adsorbate-free Rh(111), Pt atom (in C8H13Pt; bonded to 7 C) of the adsorbed product of the step Pt(MeCp)Me3 → Pt(MeCp)Me2* + Me*, areal coverage of 1.01 per square nanometer; r²SCAN ΔSCF on r²SCAN+rVV10 geometries (remark: not checked against measurements; the product may have lower forms; a charge-transfer final state, so the main line may lie higher; about the mean of a spin-split line; less sure for a transition metal in a compound); core-level Pt 4f7/2 binding-energy shift (relative to Pt bonded to 8 C in gaseous Pt(MeCp)Me3, after adding the adsorbate-free surface's work function) -2.21 eV; final-state (screening) part of the Pt 4f7/2 shift (relative to Pt bonded to 8 C in gaseous Pt(MeCp)Me3, after adding the adsorbate-free surface's work function) -3.22 eV